Computed values

rev-vdW-DF2 run on amorphous SiO2 surface model (OH coverage = 4.1 nm⁻²), band of the Si-O stretch of OH bonded to Si (mixed with the motion of the slab's own bonds; the lower in wavenumber of 2 such; one mode per cell) at the reacting site after the step O-H* + SiMe2(NMe2)2 → O-SiMe(NMe2)2* + CH4, 1.5 nm² per periodic cell (remark: not checked against measurements; one small patch, and a learned potential made the glass; the product may have lower forms) finished: I_IR per cell (E ⊥ surface) = 4.7 km/mol
r2SCAN+rVV10 run on otherwise H-covered Si(001)-2×1, band of the symmetric As-H stretch of AsH2 bonded to Ge (one mode per cell) at the reacting site after the step AsH3(g) → AsH2* + H* (at the two atoms of one dimer (bare Ge and bare Ge)), 2.4 nm² cell (remark: not checked against measurements; this method's intensities are noisy on Si and Ge, and weak ones by twofold or more; the product may have lower forms) finished: I_IR per cell (E ⊥ surface) = 0.1 km/mol
rev-vdW-DF2 run on bare (0001)-oriented β-Si3N4 surface, band of the rock of CH2 bonded to C and N (mixed with the rock of CH3 bonded to C; 3 modes per cell) at the reacting site after the step Hf(NEtMe)4 → Hf(NEtMe)3* + NEtMe*, 1.5 nm² per periodic cell (remark: not checked against measurements; the product may have lower forms) finished: I_IR per cell (E ⊥ surface) = 2.1 km/mol